MnTaO4 in P-1, triclinic
functional: r2SCAN+U
m*_DOS (electrons): 4.5 m_0
effective density of states in the conduction band at 300 K: 2.4e+20 cm⁻³
energy distance to the next-lowest conduction band with the same spin orientation: 0.25 eV
hole effective mass m_p*: 3.3 m_0
m_dh*: 6.6 m_0
valence band effective density of states N_v at 300 K: 4.3e+20 cm⁻³

KLaP2S6 in P21/c, monoclinic
functional: DFT (r2SCAN)
m*_DOS (electrons): 9.3 m_0
effective density of states in the conduction band at 300 K: 7.1e+20 cm⁻³
energy separation to the next conduction band: 0.00 eV
hole effective mass m_p*: 4.0 m_0
m_dh*: 7.4 m_0
valence band effective density of states N_v at 300 K: 5e+20 cm⁻³

Cs3W2NCl10 in I4/mmm, tetragonal
functional: r2SCAN+U+rVV10
m*_DOS (electrons): 2.4 m_0
effective density of states in the conduction band at 300 K: 9.1e+19 cm⁻³
energy distance to the next-lowest conduction band with the same spin orientation: 0.07 eV
m_dh*: 16 m_0
valence band effective density of states N_v at 300 K: 1.7e+21 cm⁻³
energy separation to the next valence band of the same spin: 0.00 eV

Rb2Pt3S4 in Fmmm, orthorhombic
functional: r2SCAN+rVV10
m*_DOS (electrons): 1.9 m_0
effective density of states in the conduction band at 300 K: 6.7e+19 cm⁻³
energy separation to the next conduction band: 0.35 eV
hole effective mass m_p*: 1.1 m_0
m_dh*: 1.1 m_0
valence band effective density of states N_v at 300 K: 2.9e+19 cm⁻³

C2H3N3S in P21/c, monoclinic
functional: r2SCAN+rVV10
m*_DOS (electrons): 6.4 m_0
effective density of states in the conduction band at 300 K: 4.1e+20 cm⁻³
energy separation to the next conduction band: 0.00 eV
hole effective mass m_p*: 18 m_0
m_dh*: 21 m_0
valence band effective density of states N_v at 300 K: 2.4e+21 cm⁻³

RbLaW2O8 in C2/m, monoclinic
functional: DFT (r2SCAN)
m*_DOS (electrons): 8.8 m_0
effective density of states in the conduction band at 300 K: 6.5e+20 cm⁻³
energy separation to the next conduction band: 0.00 eV
hole effective mass m_p*: 5.6 m_0
m_dh*: 7.5 m_0
valence band effective density of states N_v at 300 K: 5.1e+20 cm⁻³

Li6SeO6 in R-3
functional: DFT (r2SCAN)
m*_DOS (electrons): 0.70 m_0
effective density of states in the conduction band at 300 K: 1.5e+19 cm⁻³
energy separation to the next conduction band: 3.08 eV
hole effective mass m_p*: 5.3 m_0
m_dh*: 18 m_0
valence band effective density of states N_v at 300 K: 1.9e+21 cm⁻³

KYMgSe3 in Cmcm
functional: r2SCAN+rVV10
m*_DOS (electrons): 0.73 m_0
effective density of states in the conduction band at 300 K: 1.6e+19 cm⁻³
energy separation to the next conduction band: 0.23 eV
hole effective mass m_p*: 1.6 m_0
m_dh*: 4.0 m_0
valence band effective density of states N_v at 300 K: 2e+20 cm⁻³

BaYON in Pca21, orthorhombic
functional: DFT (r2SCAN)
m*_DOS (electrons): 0.42 m_0
effective density of states in the conduction band at 300 K: 6.9e+18 cm⁻³
energy separation to the next conduction band: 0.20 eV
hole effective mass m_p*: 1.8 m_0
m_dh*: 4.3 m_0
valence band effective density of states N_v at 300 K: 2.2e+20 cm⁻³

ordered KNaSe0.5S0.5 in P4mm, tetragonal
functional: r2SCAN+rVV10
m*_DOS (electrons): 0.29 m_0
effective density of states in the conduction band at 300 K: 4e+18 cm⁻³
energy separation to the next conduction band: 1.55 eV
hole effective mass m_p*: 2.0 m_0
m_dh*: 7.1 m_0
valence band effective density of states N_v at 300 K: 4.8e+20 cm⁻³

C8H6O2N2S4 in P-1, triclinic
functional: r2SCAN+rVV10
m*_DOS (electrons): 2.6 m_0
effective density of states in the conduction band at 300 K: 1.1e+20 cm⁻³
energy separation to the next conduction band: 1.74 eV
hole effective mass m_p*: 0.85 m_0
m_dh*: 1.6 m_0
valence band effective density of states N_v at 300 K: 5.2e+19 cm⁻³

rhombohedral alite (Ca3SiO5)
functional: DFT (r2SCAN)
m*_DOS (electrons): 0.49 m_0
effective density of states in the conduction band at 300 K: 8.6e+18 cm⁻³
energy separation to the next conduction band: 1.26 eV
hole effective mass m_p*: 4.3 m_0
m_dh*: 6.4 m_0
valence band effective density of states N_v at 300 K: 4.1e+20 cm⁻³